First-principles data

crystal	space group	case	theory	remark	result
Pb2Ta15O32	R-3	-	LAK	doubtful: it includes the strain energy of another functional's geometry	formation energy -2.92 eV per atom
Zr4GaGe7	C2	-	HSE12	-	density of states within about 0.4 eV of the Fermi level 0.182 states/eV per atom
Pb4O2SBr2	C2/m	-	PBEsol	-	volume 25.0 Å³ per atom
stannite-type copper zinc tin sulphide	-	platinum-on-tin substitution (PtSn), 1 out of 4	r2SCAN+SOC	doubtful: it includes the strain energy of another functional's geometry	substitution energy 1.74 eV
CaRuRhC2	I-4m2	(100) surface, 7.4 Å film	rev-vdW-DF2	-	density of states within about 0.2 eV of the Fermi level 0.331 states/eV per atom
hafnium germanate (HfGeO4)	P-421m	(100) surface plane, d_slab = 11.6 Å	LDA	-	electron affinity 4.75 eV
VMo2CrN4	P3m1	-	GAM	doubtful: it includes the strain energy of another functional's geometry	formation energy 0.05 eV per atom
GaAl5P6	P-4m2	Zn substituting for Al (site 3 of 3), 1 in 20	PET-OMat-S (machine-learned potential)	-	substitution energy 1.11 eV
LiMoOsAl	F-43m	neutral molybdenum antisite on the osmium site (MoOs), 32 atoms/cell	v2-sregTM	-	density of states within about 0.4 eV of the Fermi level 0.373 states/eV per atom
(010)-oriented NbWMo4 surface	Cmm2	d_slab = 11.2 Å	r2SCAN	-	mean distance to the nearest neighbour 2.687 Å; distance between the film's outermost nuclei 9.143 Å; shortest distance between two atoms 2.647 Å
Cd3S2Se	Fdd2	-	HSE06	-	computed widest gap near the Fermi level 1.867 eV; computed gap between filled and empty levels 1.867 eV
Co2NiCu3Al6	P1	Li substituting for Cu (site 2 of 3), 1 in 9	HSE06	doubtful	net spin moment of the cell 6.905 μB
germanous oxide (GeO)	Pmn21	-	HISS	-	computed smallest direct gap 2.916 eV
plutonium(III) hydride (PuH3)	P63/mmc	carbon-on-hydrogen substitution (CH) (9-fold site), doped with 16.7% carbon	PBEsol	not the ground state	lattice constant a 3.545 Å; lattice constant c 6.038 Å; mean distance from the doped site to its 9 nearest neighbours 2.272 Å; change in volume per atom -14.05 %
VH4O2Cl2	C2/m	sulfur-on-chlorine substitution (S(Cl)), 1 out of 10	PBEsol	not the ground state	net spin moment of the cell 14 μB; largest spin moment on one atom 2.261 μB
Ca2YZn3	P4/mmm	-	r2SCAN	-	lattice constant a 3.609 Å; lattice constant c 10.93 Å; density 4.259 g/cm³; mean distance to the nearest neighbour 3.108 Å; shortest distance between two atoms 3.065 Å